Mg<sub>2</sub>AlGa<sub>3</sub>Te<sub>8</sub> [#5] / LDA (remark: doubtful: it includes the strain energy of another functional's geometry) / MgGa<sub>2</sub>Te<sub>4</sub>–MgAl<sub>2</sub>Te<sub>4</sub> mixing energy (I-4 endmembers as reference) 2.442 meV atom⁻¹